AlIrOs$_{3}$Si$_{3}$ (space group R$\bar{3}$m, No. 166) by DFT (r2SCAN) => cell volume per atom 12.8 Å3/atom
Fe$_{2}$MoO$_{12}$W$_{2}$ (space group Pbcn, No. 60) by r2SCAN+U => cell volume per atom 16.7 Å3/atom